Simulation summary

[r²SCAN] fluorine at a coherent Σ3 (111)[1-10] twin boundary in face-centered cubic rhodium, Rh-site substitution, solute areal density 3.2 nm⁻²: minimum F-Rh distance = 2.31 Å, Bader charge on the fluorine solute = -0.69 e, expansion normal to the boundary relative to the clean boundary = -0.04 Å
[RPBE-D3//r2SCAN+rVV10] Ti(OiPr)4 adsorbed on Si0.5Ge0.5(100)-(2×1), with one H on each dimer atom, molecular adsorption, coverage 0.41 nm⁻² (remark: not checked against measurements; one random arrangement of the alloy): Ead (negative values indicate attraction to the surface) = -0.76 eV
[LDA on r2SCAN+rVV10 geometries] free-standing (001) slab of polar orthorhombic (Pca21) HfO₂ with 6 cation layers, polar axis c, with 1 × (O²⁻ added on the positive face and O²⁻ taken off on the negative face) per 26 Å² cell, faces named by its polarization as cut (remark: not checked against measurements): polymorph energy of the bulk from which the slab was cut, measured from the monoclinic (P21/c) bulk = 48.6 meV per cation
[ωB97X-D3(BJ)] gaseous MgCpH, name: (cyclopentadienyl)hydridomagnesium: centre-to-ligand Mg–C distance = 2.315 Å, centre-to-ligand Mg–H distance = 1.696 Å, ∠Cp–Mg–H = 180 °
[PBEsol ΔSCF on r2SCAN geometries] zincblende gallium(III) arsenide, vacancy-vacancy pair (V(Ga)–V(As)), charge 0, atom: As with 4 Ga at 2.40 to 2.50 Å, 4.0 Å from the defect (remark: such values missed their lab check; one k-point can split like atoms by about 0.3 eV): As 3d core-level shift (CLS) referenced to the ideal bulk crystal = 0.26 eV
[r²SCAN] amorphous In-Ga-Zn oxide (In:Ga:Zn = 3:1:2), Ga atom (bonded to 4 O; 3.87 Å from the defect) at interstitial H (charge +1; as a hydroxyl; nearest metals Zn at 2.3 Å, Zn at 2.3 Å, In at 2.6 Å, In at 2.9 Å and In at 3.0 Å) (remark: not checked against measurements; a learned potential made the glass; without the cell's charged background, about 0.2 eV higher per unit of positive charge; with the core hole its sign may differ): Ga 1s BE shift (initial state only) vs. mean Ga BE of the defect-free film = 0.37 eV, Ga 1s binding energy shift in the initial-state approximation, relative to the same atom without the defect = 0.16 eV
[rev-vdW-DF2 on r2SCAN+rVV10 geometries] single Sb atom on freestanding 1T-PtSe₂ monolayer with one Se vacancy in the top Se layer (remark: the same calculation in r2SCAN+rVV10 missed its lab check; may not be converged): binding energy at the most stable site, relative to the free atom (positive = bound) = 3.78 eV, saddle-point energy for permeation relative to the free atom = -0.76 eV, energy at the most stable site relative to an adatom on the pristine sheet = -2.53 eV, transition-state energy for passing through the sheet, relative to an adatom on the pristine sheet = 0.49 eV
[rev-vdW-DF2] an adlayer of atomic B on Ir(111), 1.03 nm² cell: work function at an adsorbate density of 1.0 nm⁻² = 5.73 eV, mean Bader charge per adsorbate at 1.0 per nm² = 0.39 e, work function at an adsorbate density of 3.9 nm⁻² = 5.64 eV, mean Bader charge per adsorbate at 3.9 per nm² = 0.30 e, work function at an adsorbate density of 7.8 nm⁻² = 5.53 eV, mean Bader charge per adsorbate at 7.8 per nm² = 0.20 e